First-principles data

- C6CoCs2N6Na [Fm-3m]: DFT (PBEsol) ΔHf -0.16 eV per atom
- N2TaTi2V [P4mm], -0.5% (100) biaxial strain: PET-OMat-S (machine-learned potential) E_strained − E_unstrained 0.623 meV atom⁻¹, average of the two in-plane principal stresses (tension taken as positive) -1.702 GPa
- Ga2S2Te [I4_1md], -3% (110) biaxial strain: EV93 theoretical Eg (direct) 2.392 eV
- Cu2SnBi [P3m1]: MGGAC density of states N(E) averaged over approximately EF ± 0.4 eV 0.361 states/eV per atom
- Cd12V [Im-3]: r2SCAN meta-GGA theoretical bandgap 0.00 eV
- FeLa2RuSi4 [Amm2]: N12 ΔHf -0.92 eV per atom
- FrKCuAuTe2 [P3m1]: LAK (remark: doubtful: it includes the strain energy of another functional's geometry) ΔHf -0.72 eV per atom
- CrNbCN [P4/mmm]: DFT (PBEsol) cell volume per atom 9.9 Å^3/atom